{"compound": "Ge(100)-(2×1):H with one H per dimer atom", "system": "reaction SiH4 → SiH3* + H*, 1.28 nm² cell, gas at 10 Pa", "method": "transition-state theory on rev-vdW-DF2//r2SCAN+rVV10", "remark": "this method missed its lab check on sticking probabilities; the product can fall back, so it assumes a further step that takes 1 s; with estimated vibrations", "log10 of the net rate per site in s⁻¹, ignoring competing reactions (150 °C)": -15.3, "log10 of the net rate per site in s⁻¹, ignoring competing reactions (250 °C)": -11.8, "log10 of the net rate per site in s⁻¹, ignoring competing reactions (350 °C)": -10.2, "log10 of the net rate per site in s⁻¹, ignoring competing reactions (450 °C)": -10.2}
{"compound": "methylated amorphous SiO2 (a model of SiOCH), with 2.8 Si-CH3 and 1.4 OH per nm²", "system": "reaction O-H* + Ru(cymene)(chd) → O-Ru(cymene)(chd·H)* (Ru(cymene)(chd) = (1,3-cyclohexadiene)(p-cymene)ruthenium) at a full inhibitor layer of bis(dimethylamino)dimethylsilane (bound by SiMe2(NMe2)2 + H* → SiC4H12N* + C2H7N; 0.7 per nm²), 1.45 nm² cell, gas at 10 Pa", "method": "transition-state theory on HSE06-D3(BJ)//r2SCAN+rVV10", "remark": "not checked against measurements; from a constrained structure, not a true saddle; one patch of a glass that a learned potential made; the product can fall back, so it assumes a further step that takes 1 s; the slab may have a lower form; with estimated vibrations", "log10 of the net rate per site in s⁻¹, ignoring competing reactions (150 °C)": -17.4, "log10 of the net rate per site in s⁻¹, ignoring competing reactions (250 °C)": -14.7, "log10 of the net rate per site in s⁻¹, ignoring competing reactions (350 °C)": -14.1}